{"compound": "platinum nickel telluride PtNiTe₂", "space_group": "R3m, #160", "system": "ε_biax = +2.25% in the (0001) plane", "method": "PBE+D3(BJ)", "density of states within about 0.2 eV of the Fermi level [states/eV per atom]": 0.539, "mean Fermi velocity [10⁵ m/s]": 6.754, "energy relative to the unstrained cell [meV/atom]": 10.30, "mean in-plane stress, positive in tension [GPa]": 3.593}
{"compound": "NaPAsI", "space_group": "Pmm2, #25", "system": "lattice parameters set to AgPAsI values", "method": "r2SCAN+rVV10", "density of states within about 0.2 eV of the Fermi level [states/eV per atom]": 0.270, "mean Fermi velocity [10⁵ m/s]": 7.717}
{"compound": "Au2PbPSb", "space_group": "Amm2", "system": "+3.6% uniaxial strain along [010]", "method": "DFT (PBEsol)", "density of states within about 0.2 eV of the Fermi level [states/eV per atom]": 0.364, "energy relative to the unstrained cell [meV/atom]": 6.552, "uniaxial stress, positive in tension [GPa]": 2.181}
{"compound": "CuO", "space_group": "P42/mmc", "system": "+1.5% biaxial strain in the (001) plane", "method": "DFT (PBE)", "density of states within about 0.2 eV of the Fermi level [states/eV per atom]": 0.554, "mean Fermi velocity [10⁵ m/s]": 2.987, "energy relative to the unstrained cell [meV/atom]": 2.784, "mean in-plane stress, positive in tension [GPa]": 2.826}